Simulation summary

Compound; Symmetry; System; Theory; Result
trigonal Mn2 O9 Sr3 U1; P-3m1, #164; -; r²SCAN; mean spins with what they induce (Mn) 3.99 μB
hexagonal Au1 C2 Sb1 V4; P-6m2, #187; -; r²SCAN; Curie Weiss temperature 90 K
orthorhombic Bi5 Ca1 La4; Immm, #71; -; r2SCAN+rVV10; resistivity times mean free path along worst axis 56.8 ×10⁻¹⁶ Ω m²
Ti5Fe4Cu; P4/mmm; -; r²SCAN; "mean Bader basin volume (Ti) 10.0 Å³; mean Bader basin volume (Fe) 16.5 Å³; mean Bader basin volume (Cu) 17.0 Å³"
monoclinic ordered Cs1.5K0.5AgAs; Pm, #6; -; r2SCAN+rVV10 shifted to the HSE06 gap; "computed onset above band gap 0.25 eV; onset of direct absorption at 10 per μm 2.33 eV; direct absorption at 589 nm 3.0 per μm; efficiency of an ideal solar cell 0.5 μm thick by direct absorption 23.2 %"
Sc2IrAl8; P4/mmm; 193Ir Mössbauer spectrum; r²SCAN; isomer shift against Ir metal (Ir) 0.85 mm/s
cubic Al1 Ir1 Mg1 Ti1; F-43m, #216; -; r²SCAN; mean electron mass 0.96 m_e
triclinic (C4H4N2)(C6H2O4Cl2); P-1, #2; -; r2SCAN+rVV10; "mean Bader basin volume (C) 8.8 Å³; mean Bader basin volume (H) 4.4 Å³; mean Bader basin volume (O) 16.2 Å³; mean Bader basin volume (N) 14.5 Å³; mean Bader basin volume (Cl) 27.8 Å³"
La6Ag5Al; Cmmm; -; r²SCAN; mean interband ε2 from 800 to 2500 nm 33
tetragonal Ga1 Mg3 Zn2; P4/mmm, #123; -; r²SCAN; "shear modulus 21.9 GPa; Young's modulus 58.0 GPa; Poisson ratio 0.33; density 4.25 g/cm³; hydrostatic bulk modulus 56.1 GPa; universal anisotropy index 2.6"
rhombohedral Sc1 Te8 Zr4; R-3m, #166; -; r2SCAN+rVV10; "nearest neighbours (Sc–Te) 2.87 Å; nearest neighbours (Zr–Te) 2.88 Å"
orthorhombic Ir1 Pt5 Zr2; Pbam, #55; -; r²SCAN; mean interband ε2 from 800 to 2500 nm 22